Relaxed structures from a DFT study of these cases:
- an O vacancy with added Cl near the interface of amorphous HfO2 on monolayer WSe2
- an O vacancy near the interface of amorphous HfO2 on monolayer WSe2

They can include metastable forms and reference structures, such as a clean host or a free molecule. Learned potentials proposed many of the starting structures, and made any amorphous part.

A periodic cell (ClH8Hf50O103Se32W16, charge +1), relaxed in HSE06+D3(BJ):
210
Lattice="13.1978 0 0 0 11.4296 0 0 0 20.1295" pbc="T T T"
Se 8.658 0.615 1.477
Se 11.97 0.622 1.522
Se 0.384 3.473 1.533
Se 6.968 3.476 1.491
Se 10.324 3.469 1.499
Se 5.285 6.337 1.53
Se 11.959 6.319 1.534
Se 8.643 6.353 1.5
Se 7 9.212 1.523
Se 10.317 9.183 1.508
Se 2.018 0.599 1.573
Se 5.303 0.644 1.56
Se 3.643 3.451 1.56
Se 2.019 6.343 1.57
Se 0.395 9.185 1.553
Se 3.643 9.231 1.585
W 8.65 2.529 3.122
W 6.985 5.387 3.134
W 10.31 11.091 3.142
W 2.004 2.506 3.209
W 11.933 2.518 3.183
W 5.33 2.553 3.185
W 0.371 5.369 3.202
W 3.658 5.369 3.191
W 10.292 5.374 3.152
W 2.03 8.245 3.227
W 11.938 8.224 3.185
W 5.326 8.264 3.162
W 8.651 8.254 3.154
W 0.379 11.085 3.218
W 3.672 11.11 3.238
W 7.003 11.117 3.152
Se 8.672 0.622 4.75
Se 11.913 0.618 4.842
Se 3.647 3.469 4.831
Se 7.026 3.493 4.782
Se 10.267 3.476 4.812
Se 2.012 6.321 4.848
Se 5.34 6.342 4.778
Se 8.634 6.335 4.785
Se 11.91 6.321 4.844
Se 6.996 9.208 4.803
Se 10.286 9.199 4.821
Se 2.013 0.615 4.885
Se 5.376 0.658 4.852
Se 0.356 3.472 4.856
Se 0.366 9.178 4.87
Se 3.701 9.187 4.869
H 5.864 6.665 7.021
H 2.88 5.85 7.053
O 5.227 3.537 7.187
H 8.475 7.073 7.325
H 0.358 0.397 7.512
Cl 8.197 1.33 7.719
O 3.514 6.154 7.711
O 0.14 10.91 7.723
O 0.974 2.176 7.779
Hf 5.693 1.814 7.918
O 11.048 2.493 7.943
O 6.152 6.331 7.88
O 8.389 7.75 8.004
O 3.912 0.98 8.184
O 2.817 9.454 8.214
O 13.107 5.123 8.507
Hf 12.739 3.252 8.629
O 1.044 7.727 8.588
Hf 4.957 4.787 8.731
O 11.93 8.684 8.939
O 10.679 6.431 9.034
O 6.023 11.357 8.979
Hf 2.366 1.94 9.128
Hf 3.001 7.598 9.107
Hf 0.663 9.709 9.121
O 3.173 3.856 9.227
Hf 10.001 8.283 9.316
O 5.072 8.674 9.277
Hf 4.088 10.534 9.297
Hf 6.804 7.504 9.476
Hf 10.093 2.068 9.559
O 5.847 2.924 9.552
O 8.826 3.771 9.594
Hf 12.722 6.758 9.573
O 2.112 0.013 9.833
O 9.868 11.269 9.848
O 8.105 9.219 9.851
Hf 7.776 11.213 9.932
O 4.248 6.273 10.144
O 6.517 5.436 10.188
O 0.828 2.937 10.265
O 11.815 1.313 10.419
O 11.322 3.639 10.398
Hf 9.911 5.221 10.591
O 1.743 6.255 10.636
O 2.271 9.067 10.647
O 8.78 7.049 10.72
O 8.303 1.546 10.844
Hf 7.264 3.405 10.954
O 13.084 10.562 10.955
O 3.2 2.136 11.137
Hf 2.314 4.35 11.073
O 13.139 8.006 11.225
O 10.481 8.976 11.24
O 11.556 6.095 11.393
O 4.303 10.783 11.361
Hf 11.194 11.055 11.45
O 6.389 7.875 11.567
O 7.094 10.527 11.702
Hf 12.654 2.618 11.891
Hf 5.246 6.1 11.913
Hf 1.724 10.988 11.861
O 8.814 4.371 12.084
Hf 1.736 7.738 12.148
Hf 8.456 8.736 12.096
O 6.314 1.902 12.254
Hf 4.407 1.301 12.436
O 0.854 4.219 12.438
O 3.759 4.757 12.36
O 6.3 4.442 12.533
O 3.832 7.835 12.489
Hf 5.268 9.375 12.634
O 0.779 1.232 12.692
Hf 11.706 7.644 12.69
O 11.268 1.206 12.83
O 9.356 10.674 12.919
Hf 7.625 0.518 13.192
O 1.374 9.493 13.194
O 2.969 0.181 13.371
O 11.763 3.694 13.384
O 9.737 8.048 13.524
O 0.445 7.053 13.595
O 5.603 11.308 13.64
O 8.571 2.246 13.731
O 7.132 8.935 13.7
O 11.907 9.54 13.657
Hf 7.852 4.229 13.909
O 3.696 2.509 13.969
O 7.981 6.223 14.117
O 5.251 6.33 14.067
Hf 0.003 5.04 14.176
O 11.431 6.191 14.17
Hf 10.519 2.396 14.306
Hf 4.32 4.373 14.433
Hf 1.897 1.548 14.493
O 2.728 5.597 14.617
O 4.797 9.015 14.651
Hf 10.246 10.044 14.821
O 0.676 3.115 14.871
O 6.268 3.862 15.079
O 9.584 4.24 15.144
Hf 6.642 7.55 15.114
Hf 0.355 9.437 15.072
O 7.674 11.36 15.136
Hf 9.742 6.487 15.189
Hf 3.501 7.296 15.284
O 10.163 0.664 15.359
O 1.255 11.25 15.464
Hf 5.613 10.741 15.596
O 2.039 8.582 15.795
O 10.2 8.347 15.951
O 11.947 10.366 15.994
O 11.493 2.587 16.143
O 13.14 5.183 16.183
O 5.198 7.095 16.418
O 2.304 2.079 16.491
O 4.25 3.971 16.522
O 7.966 6.875 16.453
O 6.668 9.355 16.607
O 6.079 1.13 16.675
O 4.018 11.082 16.843
O 8.143 2.836 16.892
Hf 0.236 3.214 16.935
O 12.874 8.035 16.872
Hf 8.318 0.766 16.97
Hf 6.212 3.393 17.08
O 10.188 5.81 17.105
O 2.957 6.606 17.102
Hf 11.4 0.569 17.179
O 9.631 10.584 17.177
Hf 10.09 3.709 17.308
Hf 1.958 0.163 17.438
O 0.09 1.191 17.617
Hf 10.793 8.886 17.829
Hf 12.377 6.122 17.936
Hf 1.677 8.018 17.855
O 9.967 1.669 18.037
O 6.46 5.144 18.035
Hf 3.231 3.126 18.091
O 11.901 4.096 18.195
Hf 4.74 6.487 18.247
Hf 8.167 6.427 18.339
O 1.386 9.963 18.324
O 1.435 3.77 18.377
Hf 5.098 0.51 18.456
O 7.322 0.035 18.564
O 8.861 8.367 18.619
Hf 7.073 9.421 18.574
O 5.24 2.589 18.664
O 11.776 10.513 18.698
O 3.132 1.146 18.803
O 8.988 4.564 18.946
O 0.8 6.625 18.898
O 6.463 7.485 18.921
O 3.608 8.096 18.936
H 12.724 10.38 18.874
O 11.243 7.376 18.953
O 3.634 4.975 19.141
H 2.715 5.283 19.237
H 4.11 8.923 19.155
O 5.26 10.087 19.167
H 8.466 3.991 19.517
